monoclinic Sc3NiGa (C2/m); r2SCAN; volume: 19.4 Å³ per atom
antiperovskite La3InC (100) surface; r2SCAN; r2SCAN-calculated energy of nondissociative adsorption of H2: -0.13 eV
BN (3C polytype, 20 µm layer, dopant conc. 2.5E+15 cm⁻³); Band-to-band tunnelling model with HSE06 gap and PBE momentum matrix elements (remark: an upper limit); log10 of the tunneling current at the breakdown voltage: -20 A/cm²
tetragonal PrZrGe (I4/mmm); r2SCAN; volumetric mass density: 6.69 g/cm^3; decomposition energy (negative if stable): 20 meV per atom; DOS at the Fermi level: 0.62 per eV per atom
GaP doped with zinc to 2×10¹⁶ cm⁻³ and strained by +0.6%; VASP (r2SCAN) (remark: the next with an even envelope); energy splitting to the next level: 34.9 meV
HfN electrode on a bilayer dielectric of 2.1-nm-thick HfO2 and 0.5-nm-thick SiO2 with 2 carbon and 1 nitrogen atoms in the oxygen plane and 3 carbon plus 1 unoccupied site(s) in the second plane; drift-diffusion with the PBEsol/HSE06 barrier; Vth: -0.116 V; Qch/q: 14.9 10¹²/cm²
TbThAl4 (P6/mmm); r2SCAN; volume: 21.8 Å³ per atom
hexagonal LaNiCu4 (P-6m2); r2SCAN; formation energy per atom: -0.17 eV per atom; vs lab value: LaNiCu4 (P6/mmm): formation enthalpy -93.3 kJ/mol, or -0.161 eV/atom (298 K)
Pb2CdUO6 (P21/c); PET-OMat corrected by r2SCAN, by classical dynamics; Ea for O diffusion (2% O-site vacancies, DFT-corrected MLIP-MD): 0.46 eV; log₁₀ of the oxygen self-diffusion coefficient (or its upper limit) from molecular dynamics with a DFT-corrected interatomic potential at 1200 K with 2% of O sites vacant: -6.22 cm²/s; log₁₀ of the 1200 K O ionic conductivity σ (O vacancy fraction 2%, may be an upper limit): -1.10 log₁₀ of S/cm
rhombohedral La3Pd4 (R-3); r2SCAN+rVV10; volume: 23.1 Å³ per atom
orthorhombic Pd8B (Pmmm); r2SCAN (remark: the magnetic order is undecided); largest local moment: 0.18 μB; μ_0M_s: 0.07 T; magnitude of the spin polarization at the Fermi level: 41 %; energy gain of the FM state over the most stable alternative spin configuration: 1 meV per magnetic atom
0.8-µm-thick Ga4AsP3 layer doped at 1 × 10¹⁵ cm⁻³; PBEsol; formation energy relative to the binaries: 6.5 meV per atom